{"formula": "gaseous Ir(OH)2", "case": "name: dihydroxoiridium", "xc": "ωB97M-V//ωB97X-D3(BJ)", "remark": "a ground state's spin is unsure; spin-contaminated", "Ir 5d share of the orbital emptied by vertical ionization [%]": 54, "Ir 6s share of the orbital emptied by vertical ionization [%]": 41, "root-mean-square radius of the orbital emptied by vertical ionization [Å]": 1.4}
{"formula": "the gas-phase dissociative ionization e⁻ + Ir(PH3) → Ir⁺ + PH3 + 2 e⁻", "xc": "B2GP-PLYP-D3(BJ)//ωB97X-D3(BJ)", "remark": "not checked against measurements; a ground state's spin is unsure", "thermochemical threshold energy at 0 K [eV]": 11.13}
{"formula": "Ga-Zn-O in the amorphous phase (Ga:Zn at. ratio 2:1)", "case": "Zn atom (bonded to 4 O; 3.58 Å from the defect) at an O vacancy (charge 0; the missing O was bonded to 2 Ga and 2 Zn; nearest metals Ga at 1.4 Å, Ga at 1.6 Å, Zn at 2.1 Å, Zn at 2.6 Å and Ga at 3.4 Å)", "xc": "r2SCAN meta-GGA", "remark": "not checked against measurements; a learned potential made the glass; with the core hole its sign may differ", "initial-state Zn 1s binding-energy shift (relative to its element's mean in the defect-free film) [eV]": -0.39, "initial-state Zn 1s binding-energy shift (relative to the same atom without the defect) [eV]": 0.03}
{"formula": "Ru(11-20) surface of hcp Ru with one chemisorbed N atom per cell", "case": "80 Å² surface cell", "xc": "LAK + Boltzmann transport", "remark": "the same calculation in r2SCAN missed its lab check", "diffuseness 1 - p of electron scattering (share of drift momentum lost, 0 if specular)": 0.798, "added resistivity times thickness per surface of a thick film (averaged over current directions) [μΩ cm nm]": 6.13, "added resistivity times thickness per surface of a thick film (current along [0001]) [μΩ cm nm]": 3.07, "added resistivity times thickness per surface of a thick film (current along [1-100]) [μΩ cm nm]": 9.19, "diffuse-scattering cross-section per defect [Å²]": 12.2, "rise in resistivity times thickness over the clean surface's, scaled to one defect per nm² [μΩ cm nm]": 0.93}
{"formula": "additional H atom in a-Pd80Si20", "case": "mean over cells, without zero-point energy", "xc": "RPBE on rescaled r2SCAN geometries", "remark": "the same calculation in r2SCAN missed its lab check on diffusion barriers; a learned potential made the glass", "solution energy at the most stable site (per atom, from H2 gas) [eV]": 0.01}
{"formula": "copper dialuminide (CuAl2)", "sg": "#140", "case": "freestanding (110) thin film (t = 1.84 nm), 17 atomic layers, both faces Al-terminated and cut 1.35 Å above the next Al layer, with 4.9 F atoms/nm² adsorbed in an ordered layer on the top face, 300 K, current along [1-1-1]", "xc": "PBEsol on rescaled r2SCAN geometries", "remark": "not checked against measurements", "ballistic conductance per width [G₀/nm]": 14.8, "ballistic conductance per cross-sectional area [×10¹⁵ S/m²]": 0.624, "ratio to the bulk's ballistic conductance per area": 0.635, "ratio to the bulk's conductivity (at the same constant relaxation time)": 0.452, "ratio to the clean film's ballistic conductance (along the same crystal direction)": 0.774}
{"formula": "clean rutile-type SnO2(110)", "case": "etch step CH3F(g) → CH3 (on 1 O) + F (on 1 Sn) (CH3F breaking its C-F bond), 1.29 nm² cell", "xc": "RPBE//r2SCAN+rVV10", "remark": "not checked against measurements; sensitive to the slab's thickness", "adsorption energy before reaction (negative if bound) [eV]": -0.17, "reaction energy (from the separated reactants to the product) [eV]": -1.28}
{"formula": "addition RuO4(g) + CH3OH(g) → RuO2(OHCH2O)(OH)(g)", "xc": "ωB97X-D3(BJ)", "Hirshfeld charge on the Ru in the product [e]": 0.88, "Hirshfeld charge on the C in the product [e]": 0.06}
{"formula": "monoclinic HfO2", "sg": "P21/c", "case": "Si on Hf's site, charge -2", "xc": "r2SCAN meta-GGA", "distance from Si to O (the 7th nearest O) [Å]": 2.79, "stretching force constant between Si and O (the 7th nearest O) [eV/Å²]": 0.4}
{"formula": "OH-terminated amorphous Al2O3 (7.2 OH nm⁻²)", "case": "Cl atom (bonded to Ge; Cl-Ge 2.23 Å) of intact adsorbed GeCl4, coverage 0.90 per nm²", "xc": "r2SCAN ΔSCF on r2SCAN+rVV10 geometries", "remark": "not checked against measurements; one small patch, and a learned potential made the glass; the surface is metastable, as it has a lower form; a bond of the surface opens", "core-level Cl 2p3/2 binding-energy shift (relative to Cl bonded to Ge in gaseous GeCl4) [eV]": -2.74, "initial-state part of the Cl 2p3/2 shift (relative to Cl bonded to Ge in gaseous GeCl4) [eV]": -1.73, "final-state (screening) part of the Cl 2p3/2 shift (relative to Cl bonded to Ge in gaseous GeCl4) [eV]": -1.01}
{"formula": "the gas-phase dissociative electron attachment e⁻ + SbMe → Sb⁻ + CH3", "xc": "r2SCAN-D4//ωB97X-D3(BJ)", "remark": "not checked against measurements", "thermochemical threshold energy at 0 K [eV]": 0.91}
{"formula": "displacement of 3 H2O from [Fe(H2O)6]²⁺(aq) by C4H4O6²⁻(aq) to form [Fe(C4H4O6)(H2O)3](aq)", "case": "ligand, in any protonation state: L-tartrate", "xc": "PBE0-D3(BJ)/SMD//B3LYP-D4 with 12 explicit outer waters", "remark": "the same calculation in ωB97M-V/SMD missed its lab check; the method's mean absolute error on like measurements is 2.2 log units", "log10 of the binding constant at 25 °C": 8.9}